Computed values

Interstitial Co in wurtzite GaN (space group P63mc) (charge +1, spin 1, about C3v symmetry, nucleus: Ga with 4 N at 1.94 to 1.97 Å, 3.98 Å from the atom with the most spin, mean of 3 alike) was studied in DD-PBE0 on HSE06 geometries (remark: the isotropic part lacks core polarization), where its isotropic hyperfine parameter a(⁶⁹Ga) equals 13.5 MHz and its anisotropic part (A∥ − a<sub>iso</sub>)/2 of the ⁶⁹Ga hyperfine interaction equals 1.26 MHz. the electron-impact fragmentation of HfFCl gas into the cation HfF⁺ and the atomic anion Cl⁻ was studied in ωB97M-V//ωB97X-D3(BJ) (remark: not checked against measurements; spin-contaminated), where its minimum energy thermochemically required for the reaction at 0 K equals 8.58 eV. Within RPBE on rescaled PBEsol geometries, the (501) surface plane of NiAl intermetallic (space group Pm-3m) (off-axis (100) (Al termination), non-reconstructed, step termination of lowest PBEsol energy at midpoint μ, min. coordination 8 at Al, aluminum deficiency of 0.5 atoms/period after accounting for bulk and terraces) (remark: not checked against measurements) is found to have a surface energy (chemical potentials midway between the pure elements' limits) of 1.82 J m-2. An In atom (bonded to 5 O at 2.06 to 2.19 Å) in amorphous In-Ga-Zn oxide (In:Ga:Zn = 3:1:2) (defect-free, quenched sample 1) was studied in r²SCAN (remark: such values missed their lab check, which had only other elements; a learned potential made the glass), where its ¹¹⁵In NQCC (C_Q) equals 130 MHz and its quadrupolar asymmetry equals 0.85. Within LAK on r2SCAN geometries, an O atom (bonded to 2 In and 2 Zn at 1.94 to 2.30 Å) in amorphous indium gallium zinc oxide with an atomic ratio of In:Ga:Zn = 1:1:2 (pristine, quenched model 3) (remark: such values missed their lab check; a learned potential made the glass) is found to have a C_Q(¹⁷O) of -2.22 MHz. Within BEEF-vdW on rev-vdW-DF2 geometries, an ordered monolayer of the phosphonic acid C8H19O3P (R-PO(OH)2 → RPO3H* + H*, R = octyl, H* on a surface anion) on bare m-HfO<sub>2</sub>(-111) surface (Γ = 2.29 molecules nm⁻², 1/cell) (remark: this kind of calculation missed its lab check; such changes were mostly too negative; protons moved, so the layer isn't quite the equation's product) is found to have a surface-dipole contribution to the work function change on coating (vacuum-level step, no band bending) of -1.18 eV. Within r2SCAN+rVV10, AlEt3 adsorbed on Ir(111), with a quarter layer of O in fcc hollows (2×2) (coverage 0.98 per nm², reacted: split into AlC4H10 (on Ir and O) and C2H5 (on O), 1 Al-C bond opened) (remark: not checked against measurements; counts from the monomer, though the vapour can be largely dimers; other products may be lower) is found to have an adsorption energy of the reacted state relative to the gas-phase molecule (negative if exothermic) of -4.24 eV. gaseous Rh(EtCp)(CO) (name: carbonyl(ethylcyclopentadienyl)rhodium) was studied in ωB97M-V//ωB97X-D3(BJ) (remark: a ground state's spin is unsure), where its cation relaxation energy (E<sub>relaxed</sub> − E<sub>neutral</sub> geometry) equals -0.27 eV and its ΔE<sub>relax</sub> (anion, neutral geometry → anion geometry) equals -0.33 eV. A surface Ru atom (bonded to 9 Ru, and to C of the adsorbate; 0.1 Å above the adsorbate-free surface's top heavy atom; one of 2 alike) beside intact adsorbed CH2 on clean Ru(0001) (adsorbed at an areal density of 0.99/nm²) was studied in r2SCAN on r2SCAN+rVV10 geometries, where its Ru Bader charge (ground state) equals 0.10 e and its Bader charge of Ru with the core hole (hole charge included) equals -0.21 e. Within r2SCAN+rVV10, 3-hexyne adsorbed on TiN(111), with a full layer of O in the places of the next N, and H on one O in three (coverage 0.62 per nm², intact) (remark: an idealized termination) is found to have a shortest nonbonded distance from C of the adsorbed species to H of the substrate surface of 2.08 Å. the aqueous cleavage of the Ti-N bond of Ti(OH)3-NHTi(OH)3 (a cluster model of the oxidised surface of a nitride of Ti) by water (helped by NH3) (hydrolysis reaction, 3 additional explicit waters, etchant concentration 1 mol/L) was studied in ωB97M-V/SMD//B3LYP-D4 (remark: this method missed its lab check; the change with temperature is unreliable; the metal has fewer neighbors than in many solids, so may react far more easily than its film; the metal may hold too few waters; ωB97M-V's barriers on metals are below measured ones; forms with a further bridge, which can be much lower, were left out), where its ΔG‡ at 80 °C (maximum rise in G from the reactants or any prior minimum) equals 28.0 kJ/mol and its log10(k<sub>Eyring</sub>/s⁻¹) per bond at 80 °C with 1 mol/L etchant equals 8.7. Within r2SCAN-D4//ωB97X-D3(BJ), the product complex of the gas-phase protolysis Rh(C2H4)2Cp + CH3OH → Rh(C2H4)2(CH3O) + CpH (spin singlet) (remark: not checked against measurements) is found to have a H<sub>rel</sub> (298 K, separated reactants as zero) of 77.4 kJ/mol. Within PBE0-D3(BJ), the gas-phase reaction Ti(iBu)Cl3 → TiHCl3 + Me2C=CH2 (remark: not checked against measurements; the saddle lies below the separated products) is found to have a ΔH‡_298K for a single step of 113.0 kJ/mol and a one-step activation entropy at 298 K and 1 bar of -10 J/(mol K). Within r2SCAN ΔSCF on r2SCAN+rVV10 geometries, a Ta atom (in Cl3Ta; bonded to 3 Cl, and to 4 Mo of the surface) of reacted TaCl5 (split into Cl3Ta (on Mo) and 2 × Cl (on Mo)) on clean Mo(110) (adsorbed at an areal density of 0.89/nm²) (remark: not checked against measurements; other products may be lower; less sure for a transition metal in a compound) is found to have a ΔE<sub>B</sub>(Ta 4f7/2) relative to Ta bound to 5 Cl in TaCl<sub>5</sub>(g), with the adsorbate-free work function φ added to the Fermi-referenced E<sub>B</sub> of -5.61 eV, a tantalum 4f7/2 chemical shift (initial-state part, relative to tantalum bonded to 5 Cl in TaCl<sub>5</sub> vapour, after adding the work function of the surface without adsorbates) of -2.35 eV and a Ta 4f7/2 binding-energy shift due to final-state effects, relative to tantalum bonded to 5 chlorine atoms in gaseous TaCl<sub>5</sub>, after adding the work function of the surface without adsorbates of -3.26 eV. Within HSE06, a single Hf atom adsorbed on a suspended 2H-MoS<sub>2</sub> monolayer (remark: the same atoms are lower as another defect; the spin is unsure; such sites, shapes and spins missed their lab check) is found to have a M<sub>tot</sub> (spin only, q = +1) of 3 μB. the gas-phase ion-pair formation e⁻ + InF2I → InFI⁺ + F⁻ + e⁻ was studied in CCSD(T)//ωB97X-D3(BJ) (remark: not checked against measurements), where its minimum energy thermochemically required for the reaction at 0 K equals 9.16 eV. Within r2SCAN+rVV10//rev-vdW-DF2, the reaction cyclo[CH2CH2CHCHCH]* → CpH* + H* on Rh(211) (remark: the same calculation in rev-vdW-DF2 missed its lab check; the slab's lower magnetic state isn't used) is found to have an activation energy from the adsorbed reactant of 0.18 eV. Within rev-vdW-DF2, AlH(acac) adsorbed on Al-terminated RuAl(100) (acac: acetylacetonate) is found to have a shortest aluminum-aluminum bond from adsorbate to surface of 2.62 Å, a nearest surface Ru distance from adsorbate Al of 2.71 Å, a nearest surface Al distance from adsorbate O of 1.85 Å, a nearest surface Al distance from adsorbate C of 2.20 Å, a maximum C–C bond distance in the adsorbate of 1.52 Å and a d_Al–O of the adsorbed species of 1.87 Å. potassium copper sulfide (KCu<sub>4</sub>S<sub>3</sub>) (space group P4/mmm) (after r2SCAN structural relaxation) was studied in LAK + Boltzmann transport with a constant mean free path (remark: the same calculation in r2SCAN missed its lab check; so anisotropic that a polycrystal's value can lie far from the mean), where its Hall carrier concentration n<sub>H</sub> at 295 K (from the magnitude of the mean R<sub>H</sub>) equals 0.632 ×10²² cm⁻³ and its μ<sub>Hall</sub>/ℓ (T = 295 K, MFP ℓ in nm) equals 3.34 cm²/(V s). Within GGA-PBEsol, wurtzite Zn0.67Mg0.33O with Ge on 2.08% of the cation sites and compensating vacancies on 2.08% of the cation sites (stress-free, one quasi-random Zn30Mg16GeO48 cell) (remark: the same calculation in r2SCAN+rVV10 missed its lab check) is found to have an ε<sub>∞</sub> perpendicular to c of 4.08 and an ε<sub>zz</sub>^∞ (z ∥ c) of 4.16. a rearranged form of hydroxylated hexagonal La2O3(0001), with OH, after replacing 2.5 OH per nm² by F (1.20 nm² cell) was studied in rev-vdW-DF2//r2SCAN+rVV10, where its vacuum-level shift ΔE<sub>vac</sub> from the unmodified surface, with the slab-interior potential as reference equals -0.08 eV. The reaction OH* → O* + H* (decomposition of an adsorbed fragment; the group's H moves to a surface Si atom that is two bonds from its site, and its O atom bonds to a surface Si atom that is bonded to its site) at the two atoms of one dimer (Si-OH and Si-H) on otherwise clean Si(001)-2×1 (2.36 nm² cell) was studied in transition-state theory on rev-vdW-DF2//r2SCAN+rVV10 (remark: r2SCAN+rVV10 missed its lab check on barriers; a spin crossing wasn't calculated; its electronic state is in doubt), where its lg(k/s⁻¹), path start → TS, at 400 °C equals 2.1, its lg(k/s⁻¹), path start → TS, at 600 °C equals 4.5, its lg(k/s⁻¹), path start → TS, at 800 °C equals 6.0 and its lg(k/s⁻¹), path start → TS, at 1000 °C equals 7.0. an O vacancy near the interface of SiO2 on Si(001) (model 2) (0.2 Å into the amorphous SiO2 from interface 1) was studied in TASK (remark: one site in one model; one charge is only metastable; the same calculation in HSE06 missed its lab check), where its Fermi energy relative to the Si VBM at which charge states +2 and +1 are equally stable equals -0.60 eV, its Fermi energy relative to the Si VBM at which charge states +2 and 0 are equally stable equals -1.49 eV and its Fermi energy relative to the Si VBM at which charge states +1 and 0 are equally stable equals -2.39 eV. the reactant complex of the gas-phase ligand exchange BCl3 + SiH3N(CH3)2 → BCl2N(CH3)2 + SiH3Cl (singlet) was studied in r2SCAN-D4//ωB97X-D3(BJ) (remark: not checked against measurements), where its H<sub>rel</sub> (298 K, separated reactants as zero) equals -94.3 kJ/mol.